Task: estimate the r2SCAN+rVV10 result for one CO molecule in a-Si4O5N2 (diffusion-path bottleneck for a single cell, surrounding ring of 7 Si, 3 N and 4 O, nearest atom of the undisturbed glass 2.12 Å from the centre, closest gas–glass pair C–O at 2.42 Å, evaluated at the transition state) (remark: a learned potential made the glass; for the intact gas, which may also react with the glass).
Answer: Bader charge of the molecule -0.11 e, bond length in the molecule 1.148 Å, largest displacement of an atom of the glass 0.58 Å and strain energy of the glass 0.83 eV

Q: What does transition-state theory on r2SCAN+rVV10 (no better than guessing on published processes) give for the initial uptake of bis(ethylcyclopentadienyl)ruthenium after the inhibitor 1,3-dimethylimidazol-2-ylidene (100 Pa; a layer with a one-molecule gap in each cell wherever it stays) on uncovered Ru(0001) vs. NH2/NH-terminated amorphous Si3N4 (4.3 and 4.3 per nm² respectively) (precursor pressure of 10 Pa) (remark: this method missed its lab check on sticking probabilities; first steps on ideal surfaces, not a film's selectivity; one patch of a glass that a learned potential made; the slab has a lower form; this approach missed its lab check on selectivity; uptake on Ru(0001) is rough; uptake on Si3N4 is rough)?
A: The log10 of the uptake rate on Ru(0001) over that on Si3N4 (150 °C) is 21.4, the log10 of the uptake rate on Ru(0001) over that on Si3N4 (250 °C) is 17.3 and the log10 of the uptake rate on Ru(0001) over that on Si3N4 (350 °C) is 14.5.

Q: What does PBEsol on rescaled r2SCAN geometries give for a suspended (111)-oriented film, 1.1 nm in thickness, of cubic Rh (No. 225) (5 layers of atoms, upper face decorated with ordered fluorine adatoms (8 nm⁻²), J ∥ [1-21], T = 300 K) (remark: not checked against measurements)?
A: The ballistic conductance per width (Fermi level shifted by -0.2 eV) is 23.9 G₀/nm, the ballistic conductance per width (Fermi level shifted by -0.1 eV) is 23.1 G₀/nm, the ballistic conductance per width (Fermi level shifted by +0.1 eV) is 21.8 G₀/nm and the ballistic conductance per width (Fermi level shifted by +0.2 eV) is 21.9 G₀/nm.

Task: estimate the HISS result for N on O's site in amorphous In-Ga oxide (In:Ga = 3:1) (at an O site originally bonded to In at 2.15 Å, In at 2.16 Å, In at 2.17 Å, In at 2.21 Å) (remark: a learned potential made the glass; not checked against measurements, and a related check on crystals missed; a single hole may be bound too weakly; one site in one model; includes a lasting rearrangement of the glass).
Answer: transition level below conduction band (+1/0) 1.59 eV and transition level above valence band (+1/0) 1.55 eV

Q: What does rev-vdW-DF2//r2SCAN+rVV10 give for the etch step (*Si)2(*SiH)Si(NH2) + HF(g) → (*Si)2(*SiH)SiF + NH3(g) (HF replacing NH2) on Si(100)-(2×1) fully covered by NH2–Si–Si–H dimers, all oriented the same way within the row (1.18 nm² slab model) (remark: r2SCAN+rVV10 missed its lab check on barriers)?
A: The activation barrier (from the adsorbed state) is 0.33 eV, the transition-state energy (relative to the separated reactants) is -0.44 eV and the reverse barrier (from the adsorbed products) is 0.67 eV.

Q: What does HISS give for an O vacancy with added 2 H near the interface of amorphous Al2O3 on bixbyite In2O3(001) (7.3 Å into the bixbyite In2O3 from interface 1) (remark: one site in one model; not checked against measurements)?
A: The binding energy (positive if bound) relative to 2 free H atoms (charge +2 before and after) is 4.97 eV and the binding energy (positive if bound) relative to 2 free H atoms (Fermi level at the CBM of bixbyite In2O3) is 4.61 eV.

Task: estimate the CCSD(T)//PBE0-D3(BJ) result for the gas-phase reaction SnH3Et → SnH4 + C2H4 (remark: not checked against measurements).
Answer: reaction enthalpy at 298 K 102.6 kJ/mol

Q: What does PBEsol give for AlN, layered hexagonal, buckling suppressed by constraint, La dopant on 16.7% of cation sites (lattice-matched in plane to wurtzite (0001), biaxially strained by -2%, one SQS supercell (Al40La8N48)) (remark: not checked against measurements)?
A: The lattice constant a is 3.185 Å and the lattice constant c is 5.496 Å.

Task: estimate the r2SCAN-D4//ωB97X-D3(BJ) result for the protolytic elimination of HBr from MoBr4 + HI to form MoBr3I in the gas phase (remark: the same calculation in ωB97M-V missed its lab check on transition metals' reaction enthalpies).
Answer: reaction enthalpy at 298 K -0.2 kJ/mol

Q: What does r2SCAN give for an O atom (neighbours Ga at 1.80 Å (which has 4 O), Ga at 1.84 Å (3 O), Zn at 1.97 Å (4 O); 3.05 Å from the defect) at an O vacancy (charge +1; the missing O was bonded to 1 In, 1 Ga and 1 Zn; nearest metals Ga at 1.9 Å, Zn at 2.5 Å, In at 2.6 Å, In at 3.1 Å and Ga at 3.4 Å) in amorphous In-Ga-Zn-O (In:Ga:Zn = 3:2:1) (remark: not checked against measurements; a learned potential made the glass; it may ionize in a larger cell; this form is never the stable one in HSE06)?
A: The isotropic ¹⁷O hyperfine coupling is -41.9 MHz, the principal ¹⁷O hyperfine value (smallest in size) is -33.8 MHz, the principal ¹⁷O hyperfine value (middle in size) is -34.1 MHz and the principal ¹⁷O hyperfine value (largest in size) is -57.9 MHz.

Task: estimate the ωB97X-D3(BJ) result for the reactant complex of the gas-phase abstraction Ir(acac)(cod) + H → Ir(cyclo[CH2CH2CHCHCH2CHCHCH])(acac) + H2 (doublet; acac: acetylacetonate, cod: 1,5-cyclooctadiene).
Answer: C-H distance (bond that the reaction breaks) 1.10 Å, C-H Mayer bond order (bond that the reaction breaks) 0.94, H-H distance (bond that the reaction forms) 2.69 Å and H-H Mayer bond order (bond that the reaction forms) 0.00

Q: What does r2SCAN give for a Zn atom (bonded to 4 O; 3.98 Å from the defect) at interstitial H (charge -1; as H on metal; nearest metals Zn at 1.7 Å, Zn at 1.8 Å, Zn at 2.5 Å, Zn at 2.6 Å and Zn at 3.0 Å) in non-crystalline In-Zn oxide of metal composition In:Zn = 1:3 (remark: not checked against measurements; a learned potential made the glass; usually not the lowest form at this charge; includes a lasting rearrangement of the glass; without the cell's charged background, about 0.2 eV higher per unit of positive charge; with the core hole its sign may differ)?
A: The initial-state Zn 1s binding-energy shift (relative to its element's mean in the defect-free film) is -0.16 eV and the initial-state Zn 1s binding-energy shift (relative to the same atom without the defect) is -0.26 eV.

Q: What does r2SCAN+rVV10 give for the reaction Si-CH3 + NH3 → Si-NH2 + CH4 of one molecule with one Si-CH3 bond in methyl-terminated OSG (SiCOH) with Me/Si ≈ 0.33 (Si30C10O55H30 cell) (bond with the minimum transition-state energy among those sampled) (remark: barely checked against measurements; the glass is a bond-switching model; probably about 0.2 eV too low, to judge by coupled cluster on molecules)?
A: The activation barrier (from the molecule's lowest state beside the bond) is 1.90 eV.

Task: estimate the optB88-vdW//rev-vdW-DF2 result for CH2NH2 adsorbed on the Cu(111) surface (remark: the same calculation in rev-vdW-DF2 missed its lab check).
Answer: formation energy (against CH4(g), NH3(g) and H2(g)) 1.32 eV

Q: What does r2SCAN+rVV10 give for (2,4-dimethylpentadienyl)(ethylcyclopentadienyl)ruthenium adsorbed on a full inhibitor layer of bis(dimethylamino)dimethylsilane (bound by SiMe2(NMe2)2 + H* → SiC4H12N* + C2H7N; 2.1 per nm²), less one molecule per cell, on amorphous SiO2 with 4.1 OH per nm² (1.45 nm² cell) (remark: not checked against measurements; one patch of a glass that a learned potential made; the reference layer relaxed to a lower form; the slab has a lower form)?
A: The molecular adsorption energy (negative if bound) is -0.88 eV.

Q: What does RPBE give for F at the coincidence boundary between Mo (110) and Ru (0001) (solute coverage 1 atom per 1.05 nm², 15:16 coincidence cell, 24.7° rotation, Ru strained 3% and 0.9%) (remark: the same calculation in r2SCAN missed its lab check; an idealized interface, with no sites tried inside the Ru)?
A: The Rice-Wang change in the work of separation per solute atom (negative if embrittling) (solute on the Ru fracture surface) is -2.88 eV.